Calculated properties

Q: What does LAK on r2SCAN geometries give for an O atom (bonded to 2 In and 2 Ga; 2.46 Å from the defect) at an O vacancy holding two H (charge 0; as two H on metals; the missing O was bonded to 2 In and 1 Ga; nearest metals Ga at 1.8 Å, In at 2.3 Å, Zn at 2.8 Å, In at 2.9 Å and Zn at 3.5 Å) in a-InGaZnO4 model prepared by cooling at 270 K/ps (remark: such values missed their lab check; a learned potential made the glass; includes a lasting rearrangement of the glass)?
A: The quadrupole coupling C_Q of ¹⁷O is 3.51 MHz.